At the r²SCAN+rVV10 level, an orthorhombic (Pca2_1) HfO2(001) ferroelectric capacitor with Ta(110) electrodes at zero bias (8 cation planes thick, bcc Ta strained to fit the film, abrupt single-domain model, polarization counted from cubic fluorite, planes counted from the interface that the polarization points away from) (remark: not checked against measurements) shows an out-of-plane polar cation–anion displacement in cation layer 2 of 0.30 angstrom, an out-of-plane polar cation–anion displacement in cation layer 3 of 0.31 angstrom, an out-of-plane polar cation–anion displacement in cation layer 4 of 0.31 angstrom, an out-of-plane polar cation–anion displacement in cation layer 5 of 0.31 angstrom, an out-of-plane polar cation–anion displacement in cation layer 6 of 0.32 angstrom and an out-of-plane polar cation–anion displacement in cation layer 7 of 0.32 angstrom.
According to harmonic transition-state theory on optB88-vdW//rev-vdW-DF2, the reaction TiCpCl3* → TiCl3* + (Cp)* on Al-terminated γ-TiAl(110) (remark: the same calculation in rev-vdW-DF2 missed its lab check on barriers; DFT didn't follow the whole path; the saddle is mainly another motion than the bond's breaking) has a log10(kf/s⁻¹) at 200 °C of 1.3, a log10(kf/s⁻¹) at 300 °C of 3.1, a log10(kf/s⁻¹) at 400 °C of 4.5, a log₁₀(k_−1/s⁻¹), reverse step, per site with θ = 1 for each reacting adsorbate, T = 300 °C of 0.6 and a reactive sticking coefficient at 300 °C (log10) of -4.6.